First-principles data

Formula & Space group & Theory & Formation energy [eV per atom] \\
\hline
LiKP$_{2}$O$_{6}$ & P2$_{1}$/c, No. 14 & r²SCAN & -2.45 \\
LiPtIn2 & Fm-3m & r²SCAN & -0.59 \\
SrAu2GeS4 & I222 & r²SCAN+rVV10 & -0.80 \\
CeRuB2 & Pnma & r²SCAN & -0.61 \\
CdCa$_{4}$Te$_{5}$ & R$\bar{3}$m, No. 166 & r²SCAN+rVV10 & -1.60 \\
Ag$_{3}$MgSc$_{2}$ & P$\bar{3}$m1, No. 164 & r²SCAN & -0.26 \\
RbAgS$_{2}$O$_{8}$ & C2/m, No. 12 & r²SCAN & -1.32 \\
SrPt2Zn9 & I41/amd & r²SCAN & -0.43 \\
AgRuCsH$_{6}$ & Cm, No. 8 & r²SCAN & -0.07 \\
PdRh$_{2}$MgSc$_{4}$ & R$\bar{3}$m, No. 166 & r²SCAN & -0.74 \\
MoCrF$_{6}$ & R$\bar{3}$, No. 148 & r²SCAN+U & -2.92 \\
Nb3V2Ru & Cmmm & r²SCAN & -0.17 \\
GaCoMn$_{2}$C & P4/mmm, No. 123 & r²SCAN & -0.08 \\
TcIrLi$_{4}$O$_{6}$ & C2, No. 5 & r²SCAN & -1.78 \\
Al$_{4}$Co$_{2}$Fe & I4/mmm, No. 139 & r²SCAN & -0.33 \\
Al$_{4}$Ga$_{4}$Ca$_{3}$ & Immm, No. 71 & r²SCAN & -0.39 \\
ZrSrTl$_{2}$Se$_{4}$ & P2/m, No. 10 & r²SCAN+rVV10 & -1.33 \\
GaCoLa$_{3}$ & C2/m, No. 12 & r²SCAN & -0.25 \\
Ga$_{4}$Mg$_{2}$Ba & Immm, No. 71 & r²SCAN & -0.30 \\
AlMn$_{5}$ & Cmmm, No. 65 & r²SCAN & -0.11 \\
MgEuF$_{4}$ & Cmcm, No. 63 & r²SCAN & -3.91 \\
InZnAg & P3m1, No. 156 & r²SCAN & 0.07 \\
AuRbS & Cmcm, No. 63 & r²SCAN+rVV10 & -0.85 \\
Cr$_{2}$NdCsO$_{8}$ & P2/c, No. 13 & r²SCAN & -2.42 \\